HSE06-D3(BJ)//r2SCAN+rVV10 with a CCSD(T) cluster correction gives the reaction O-H* + O-AlMe(OiPr)* → (O)2Al(OiPr)* + CH4 (later ligand exchange; following O-H* + AlMe2(OiPr) → O-AlMe(OiPr)* + CH4; the grafted Al is bonded to one O and one OH of the surface) on Si(100)-(2×1) fully terminated by H–Si–Si–OH dimers, all oriented the same way along the row (1.18 nm² cell) (remark: r2SCAN+rVV10 missed its lab check on barriers) a barrier height ΔE‡ of 1.00 eV and a back-reaction barrier, largest climb from a minimum to a saddle point of 1.51 eV. RPBE//r2SCAN+rVV10 predicts that the reaction O-H* + (O)2Zr(NMe2)2* → (O)3Zr(NMe2)* + HNMe2 (later ligand exchange; following O-H* + Zr(NMe2)4 → O-Zr(NMe2)3* + HNMe2 and then O-H* + O-Zr(NMe2)3* → (O)2Zr(NMe2)2* + HNMe2; the grafted Zr is bonded to two O and one OH of the surface) on α-Al₂O₃(0001) hydroxylated to 15.3 bridging OH/nm² (1.37 nm² cell) (remark: r2SCAN+rVV10 missed its lab check on barriers) has a barrier height ΔE‡ of 0.09 eV, a back-reaction barrier from the surface-bound products of 0.98 eV and an overall energy barrier including desorption (largest rise from any state to a subsequent one) of 0.09 eV. RPBE//r2SCAN+rVV10 gives the reaction OH* → O* + H* (decomposition of an adsorbed fragment; the group's H moves to a surface N atom that is three or more bonds from its site, and its O atom bonds to a surface In atom that is two bonds from its site) at two bonded surface atoms (In-OH and N-H) on otherwise bare InN(101̄0) (1.61 nm² cell) (remark: r2SCAN+rVV10 missed its lab check on barriers) an E_act of 1.03 eV and a reverse activation barrier E_a(rev) of 0.79 eV. HSE06-D3(BJ)//r2SCAN+rVV10 gives the reaction N-ZrCl(NH2)2* + NH3 → N-Zr(NH2)3* + HCl (co-reactant's ligand exchange; following N-H* + ZrCl4 → N-ZrCl3* + HCl and then N-ZrCl3* + NH3 → N-ZrCl2(NH2)* + HCl and then N-ZrCl2(NH2)* + NH3 → N-ZrCl(NH2)2* + HCl; the grafted Zr is bonded to one N and three NH2 of the surface) on β-Si₃N₄(0001) surface with 6.0 NH₂/nm² and 6.0 NH/nm² (1.50 nm² cell) (remark: r2SCAN+rVV10 missed its lab check on barriers) an energy barrier relative to the adsorbed reactants of 0.84 eV, an energy of the transition state with respect to the infinitely separated reactants of 0.35 eV, an E_a,rev from an intermediate of 0.82 eV and an overall energy barrier including desorption (largest rise from any state to a subsequent one) of 2.23 eV. HSE06-D3(BJ)//r2SCAN+rVV10 predicts that the reaction O-Co(iPr-amd)* + H2 → O-CoH* + HiPr-amd (co-reactant's ligand exchange; following O-H* + Co(iPr-amd)2 → O-Co(iPr-amd)* + HiPr-amd; the grafted Co is bonded to one O and one OH of the surface; iPr-amd = N,N'-diisopropylacetamidinato) on α-cristobalite SiO2(101) with 4.9 single silanols per nm² (1.63 nm² cell) (remark: r2SCAN+rVV10 missed its lab check on barriers; the reference surface isn't in its lowest form; the reference surface relaxed to a lower form) has an activation barrier relative to the adsorbed state of 0.58 eV, a TS energy vs. separated reactants of 0.50 eV, a reverse barrier height with respect to the products in their adsorbed state of 0.63 eV and an overall energy barrier including desorption (largest rise from any state to a later one) of 1.74 eV. r2SCAN+rVV10 gives the etch step (*Ge)2(*GeH)Ge(NH2) + HF(g) → (*Ge)2GeF(NH2) + *GeH2 (HF breaking the Ge-Ge dimer bond) on H-terminated Ge(100)-(2×1) (one H per dimer atom) (1.28 nm² cell) (remark: this method missed its lab check on barriers; a higher saddle may lie on the way) an activation barrier relative to the adsorbed reactants of 1.58 eV, an E_TS (relative to separated reactants) of 0.79 eV and a backward barrier of 1.40 eV.